DFT results

Crystal & Space group & System & Method & Result \\
\hline
WAlO$_4$ & No. 12 & +4.5% [100]/[010] shear strain & r²SCAN & calculated smallest direct gap 1.451 eV \\
Ga$_2$AlInAs$_3$Sb & No. 8 & - & MACE-MPA-0 (machine-learned potential) & shear modulus (Hill average) 26.76 GPa; Young's modulus (Hill average) 69.16 GPa; highest zone-centre vibration of the computed cell 324.9 cm⁻¹; energy of mixing from Ga2Al2As3Sb and Ga2In2As3Sb in the Fmm2 structure 3.250 meV/atom; Poisson's ratio (Hill average) 0.292; Vickers hardness (empirical estimate) 4.041 GPa \\